Calculated properties

Compound & Symmetry & Case & Theory & Remark & Result \\
\hline
RhZnSb & #216 & (110) surface, 8.6-Å-thick slab & HSE06 hybrid DFT & doubtful: it includes the strain energy of another functional's geometry & E_surf 1.00 J m-2 \\
Pb₂STe & #160 & - & DFT-LDA & doubtful: it includes the strain energy of another functional's geometry & enthalpy of formation -0.37 eV per atom \\